Calculated properties

At the Stillinger-Weber (force field) level, Hg5S2Te3 (I-4m2) shows an incompressibility of 50 GPa.
According to PET-OMat-S (machine-learned potential), Co₅Ge₃ (P6₃/mcm, hexagonal) has an incompressibility of 149 GPa.
According to r²SCAN, Y₆P₂As₃Sb (C2/m, monoclinic) has an incompressibility of 80 GPa.
At the PET-MAD-S 1.6 (machine-learned potential) level, AlIn3S4 (Pm) (remark: doubtful: it relaxed to a cell whose proportions differ from the given one's by over 8%) shows an incompressibility of 23 GPa.
According to LDA, BaSr₃Sb₂O (I4mm, tetragonal) has an incompressibility of 45 GPa.
At the MACE-MPA-0+D3(BJ) (machine-learned potential) level, Ga₅NP₄ (I-4, tetragonal) shows an incompressibility of 86 GPa.
At the LDA level, AgIn₃P₂Te₂ (P-4m2, tetragonal) shows an incompressibility of 59 GPa.
At the PBEsol level, Ni8Sn2Sb (Immm) shows an incompressibility of 173 GPa.
At the PET-OMAD-S (machine-learned potential) level, SrMgAu₂Zn₂ (P-3m1, trigonal) shows an incompressibility of 63 GPa.
According to r²SCAN, InGaP₂ (Cmmm, orthorhombic) has an incompressibility of 70 GPa.
At the PET-OMAD-S (machine-learned potential) level, Cu3AgSi2S2Se4 (P1) shows an incompressibility of 70 GPa.
At the EAM (force field) level, Ti2CoPd (P4/mmm) shows an incompressibility of 136 GPa.